First-principles data

- CaFeO6Tc2 (P42/nmc, No. 137): r2SCAN linear response Curie-Weiss temperature from linear response -547 K